amorphous SiO2 with 4.1 OH per nm², reaction [C2H3O2]* + HfCpCl3 → Cl* + [C2H3O2]Hf(C5H5)Cl2 (HfCpCl3 = trichloro(cyclopentadienyl)hafnium) at a full inhibitor layer of acetic acid (bound by AcOH + OH* → C2H3O2* + H2O; 3.4 per nm²), 1.45 nm² cell, gas at 10 Pa by transition-state theory on ωB97M-V//r2SCAN+rVV10 (remark: not checked against measurements; one patch of a glass that a learned potential made; the slab has a lower form; with estimated vibrations) => activation energy from the local Arrhenius slope for gaseous product desorption at 250 °C 1.11 eV, log10 of the desorption rate constant of the gaseous product in s⁻¹ at 250 °C 9.2
monoclinic HfO2, Sn_Hf-H_i associate, charge 0, spin 1/2, about C1 symmetry, nucleus: Sn with 6 O at 2.05 to 2.34 Å, part of the defect and with the most spin by r2SCAN on HSE06 geometries (remark: this charge is never the stable one; the isotropic part lacks core polarization) => a_iso(¹¹⁹Sn) -27106 MHz, anisotropic part (A∥ − a)/2 of the ¹¹⁹Sn hyperfine interaction -67.7 MHz
β-Si3N4(0001) with respective NH2 and NH surface densities of 6.0 and 6.0 nm⁻², reaction N-H* + SiH2Cl2 → N-SiHCl2* + H2 (first ligand exchange), lateral cell size 1.50 nm² by r2SCAN+rVV10 (remark: this method missed its lab check on barriers; other bonds change too) => intrinsic activation energy (adsorbed state to transition state) 1.17 eV, energy of the activated complex with the isolated reactants taken as zero 0.59 eV, ΔE‡_rev (adsorbed products → TS) 1.69 eV, overall ΔE‡ including the desorption step (greatest rise from any state to any that follows it) 1.17 eV
amorphous InGaZnO_x (In/Ga/Zn molar ratio 2/1/2), Zn atom (bonded to 4 O; to 3 O without the defect; 2.54 Å from the defect) at interstitial H (charge -1; as a hydroxyl; nearest metals Zn at 2.3 Å, In at 2.5 Å, Zn at 2.5 Å, In at 2.6 Å and Ga at 2.7 Å) by HSE06 on r2SCAN geometries (remark: such values missed their lab check; a learned potential made the glass; it may ionize in a larger cell; metals trap two of the electrons, and in HSE06 such forms are almost never as stable as charge +1; includes a lasting rearrangement of the glass) => ⁶⁷Zn quadrupole coupling constant (C_Q) 19.9 MHz
half-monolayer (2×1) phase of O in triply coordinated sites on Mo(110), surface Mo atom (bonded to 2 H, O and 10 Mo; 1.1 Å below the adsorbate-free surface's top heavy atom) beside the adsorbed product of the step H2 → H* + H* (H2 dissociates at a bond to H), θ = 0.89 nm⁻² by r2SCAN on r2SCAN+rVV10 geometries (remark: the product may have lower forms) => Bader effective charge of molybdenum in the ground state 0.64 e, q_Bader(Mo) with the core hole (hole charge included) 0.17 e
RuF3(a) → RuF2(a) + F(a) on the Ru(0001) facet by harmonic transition-state theory on RPBE//rev-vdW-DF2 => log10(k1/s⁻¹), forward step, T = 200 °C 10.0, log10(k1/s⁻¹), forward step, T = 300 °C 10.6, log10(k1/s⁻¹), forward step, T = 400 °C 11.0, log10 of the reverse reaction rate per site in s⁻¹ at unit coverages and 300 °C 9.3
clean (111) surface of copper, reaction [C2H5O]* + Hf(NMe2)4 → NMe2* + [C2H5O]Hf(NMe2)3 (Hf(NMe2)4 = tetrakis(dimethylamido)hafnium) at a full inhibitor layer of ethanol (bound by EtOH → C2H5O* + ½ H2; 4.7 per nm²), slab cell with a surface area of 1.48 nm² by optB88-vdW//r2SCAN+rVV10 (remark: not checked against measurements; the separated products may be too high) => reaction energy including product desorption, relative to the separated reactants 0.16 eV
gaseous CHF2CN, name: difluoroacetonitrile by CCSD(T)//ωB97X-D3(BJ) => vertical ionization energy 13.89 eV, adiabatic ionization energy 13.30 eV